silicon, H–O complex (H_{i}–O_{i}), charge 0, spin 1/2, about Cs symmetry, nucleus: Si with 1 O at 1.65 Å and 3 Si at 2.33 to 2.35 Å, 4.47 Å from the atom with the most spin | r2SCAN on HSE06 geometries (remark: this charge is never the stable one; probably depends on the cell's size) | integrated spin magnetization in the atom's Voronoi volume 0.010 electrons